Compound; Symmetry; System; Theory; Average DOS within approximately ±0.2 eV of the Fermi level [states/eV per atom]
GeBi2S2Te2; R-3m; (10-11) slab, film thickness 3.5 Å; PBE; 0.320
WC-type niobium mononitride; -; (11-20) slab, film thickness 14.8 Å; LDA; 0.358